Calculated properties

r²SCAN run on Ru4VSc3 (No. 166), +0.75% equibiaxial strain in (0001) finished: mean atomic volume = 15.6 Å3/atom
GGA-PBEsol run on double perovskite Ba2CdWO6 (Fm-3m) finished: mean atomic volume = 14.4 Å3/atom